gas-phase exchange SiH(N(CH3)2)3 + GeH4 = SiH2(N(CH3)2)2 + GeH3N(CH3)2; transition-state theory with Eckart tunneling on ωB97M-V//ωB97X-D3(BJ) (remark: not checked against measurements); log10 of the per-collision reaction probability at 100 °C in the high-pressure limit -24.6; log10 of the per-collision reaction probability at 200 °C in the high-pressure limit -20.5; log10 of the per-collision reaction probability at 300 °C in the high-pressure limit -17.8; log10 of the per-collision reaction probability at 400 °C in the high-pressure limit -15.9
gas-phase ligand exchange Cu(dmap)2 + Zn(C2H5)2 → Cu(C2H5)(dmap) + Zn(C2H5)(dmap), dmap: 1-dimethylamino-2-propoxide; transition-state theory with Eckart tunneling on ωB97M-V//ωB97X-D3(BJ) (remark: not checked against measurements; overstated, as the saddle lies below the reactants); log10 of the per-collision reaction probability at 100 °C in the high-pressure limit -5.6; log10 of the per-collision reaction probability at 200 °C in the high-pressure limit -5.1; log10 of the per-collision reaction probability at 300 °C in the high-pressure limit -5.4; log10 of the per-collision reaction probability at 400 °C in the high-pressure limit -5.6
bimolecular gas-phase exchange WO2Cl2 + GeH4 → WH(O)2Cl + GeH3Cl; transition-state theory with Eckart tunneling on ωB97M-V//ωB97X-D3(BJ) (remark: not checked against measurements); log10 of the per-collision reaction probability at 100 °C in the high-pressure limit -20.7; log10 of the per-collision reaction probability at 200 °C in the high-pressure limit -17.2; log10 of the per-collision reaction probability at 300 °C in the high-pressure limit -14.9; log10 of the per-collision reaction probability at 400 °C in the high-pressure limit -13.2
gas-phase protolysis Cu(dmap)2 + N2H4 → Cu(NH2NH)(dmap) + Hdmap, Hdmap: 1-dimethylamino-2-propanol, dmap: 1-dimethylamino-2-propoxide; transition-state theory with Eckart tunneling on ωB97M-V//ωB97X-D3(BJ) (remark: this method missed its lab check on rates); log10 of the per-collision reaction probability at 100 °C in the high-pressure limit -11.2; log10 of the per-collision reaction probability at 200 °C in the high-pressure limit -9.3; log10 of the per-collision reaction probability at 300 °C in the high-pressure limit -8.7; log10 of the per-collision reaction probability at 400 °C in the high-pressure limit -8.2
gas-phase abstraction Sc(Me-amd)Cp2 + H → Sc(CH3NC(CH2)NCH3)Cp2 + H2, Me-amd: N,N'-dimethylacetamidinate; transition-state theory with Eckart tunneling on ωB97M-V//ωB97X-D3(BJ) (remark: not checked against measurements); log10 of the per-collision reaction probability at 100 °C in the high-pressure limit -6.9; log10 of the per-collision reaction probability at 200 °C in the high-pressure limit -6.1; log10 of the per-collision reaction probability at 300 °C in the high-pressure limit -5.5; log10 of the per-collision reaction probability at 400 °C in the high-pressure limit -5.1
gas-phase abstraction SiH(N(CH3)2)3 + O → SiH(N(CH2)(CH3))(N(CH3)2)2 + OH; transition-state theory with Eckart tunneling on ωB97M-V//ωB97X-D3(BJ) (remark: overstated, as the saddle lies below the reactants); log10 of the per-collision reaction probability at 100 °C in the high-pressure limit -1.9; log10 of the per-collision reaction probability at 200 °C in the high-pressure limit -2.0; log10 of the per-collision reaction probability at 300 °C in the high-pressure limit -2.1; log10 of the per-collision reaction probability at 400 °C in the high-pressure limit -2.2
the gas-phase protolysis SiBr2I2 + HI → SiBrI3 + HBr; transition-state theory with Eckart tunneling on ωB97M-V//ωB97X-D3(BJ) (remark: this method missed its lab check on rates); log10 of the per-collision reaction probability at 100 °C in the high-pressure limit -29.1; log10 of the per-collision reaction probability at 200 °C in the high-pressure limit -23.8; log10 of the per-collision reaction probability at 300 °C in the high-pressure limit -20.3; log10 of the per-collision reaction probability at 400 °C in the high-pressure limit -17.9
gas-phase formation of In(SiCl3)F2 and HF from InF3 and SiHCl3 by silylation; transition-state theory with Eckart tunneling on ωB97M-V//ωB97X-D3(BJ) (remark: not checked against measurements); log10 of the per-collision reaction probability at 100 °C in the high-pressure limit -16.9; log10 of the per-collision reaction probability at 200 °C in the high-pressure limit -14.4; log10 of the per-collision reaction probability at 300 °C in the high-pressure limit -12.7; log10 of the per-collision reaction probability at 400 °C in the high-pressure limit -11.6